Simulation summary

Q: What does DFT-r2SCAN give for MgAg₂GeSe₄ [Ama2]?
A: The density of electronic states g(E) within roughly 0.4 eV on either side of the Fermi level is 0.386 states/eV per atom and the E − E(I4̄2m ordering) is 105.0 meV/atom.

Q: What does v2-sregTM give for Ru₂Ni₆Si₃Ge [Pm] ((100) plane strained biaxially by +1%)?
A: The density of electronic states g(E) within roughly 0.4 eV on either side of the Fermi level is 0.623 states/eV per atom.